When NaLiGeTeO6 in R3 is calculated with PBEsol+D3(BJ) (remark: doubtful), the direction-averaged hole mass mh (harmonic mean) is 4.681 m0. We ran PBEsol+D3 on Na₂ZnSnO₄ in C2/m (remark: doubtful) and found that its direction-averaged hole mass mh (harmonic mean) is 1.837 m0. We ran PBEsol on NaAgP4Bi2Se12 in P1 (remark: doubtful) and found that its direction-averaged hole mass mh (harmonic mean) is 2.923 m0. When Sc3AlGa2N6 in C2/m is calculated with RPBE, the direction-averaged hole mass mh (harmonic mean) is 0.273 m0. We ran PBEsol on BaSrPbHfO₆ in F-43m (remark: doubtful) and found that its direction-averaged hole mass mh (harmonic mean) is 1.213 m0. We ran PBE on In4Al3GaO12 in R3 (remark: doubtful) and found that its direction-averaged hole mass mh (harmonic mean) is 2.165 m0. When Li2Ag2SO in Immm is calculated with r2SCAN, the direction-averaged hole mass mh (harmonic mean) is 0.875 m0, the Hill-averaged shear modulus GH is 8.38 GPa, the Young's modulus E in the Hill approximation is 23.85 GPa, the maximum phonon frequency at Γ (simulation cell) is 572.5 1/cm, the energy relative to the composition-weighted average of LiAgO and LiAgS in their I4/mmm forms is 17.93 meV per atom and the Poisson's ratio (Voigt–Reuss–Hill average) is 0.422. When a sheet of In₃AlGa₂Se₄Te₂ is calculated with r2SCAN+rVV10, the direction-averaged hole mass mh (harmonic mean) is 0.274 m0 and the ΔE_mix vs. isostructural 2D In₃Ga₃Se₄Te₂ and 2D In₃Al₃Se₄Te₂ is -3.316 meV per atom. We ran PBEsol on CsSrBr₂Cl in Pm and found that its direction-averaged hole mass mh (harmonic mean) is 1.773 m0, its Hill-averaged shear modulus GH is 6.56 GPa, its Young's modulus E in the Hill approximation is 17.47 GPa, its maximum phonon frequency at Γ (simulation cell) is 239.7 1/cm, its Poisson's ratio (Voigt–Reuss–Hill average) is 0.332 and its longitudinal sound velocity vl (polycrystalline) is 2.727 km/s. When ZrSiC₂ in R3m is calculated with revPBE, the direction-averaged hole mass mh (harmonic mean) is 0.787 m0. When Rb₂Sn₄Cl₅Br₅ in Cm is calculated with PBEsol (remark: doubtful), the direction-averaged hole mass mh (harmonic mean) is 1.950 m0. When MgP2O6 in C2/m is calculated with PBEsol+U, the direction-averaged hole mass mh (harmonic mean) is 1.950 m0.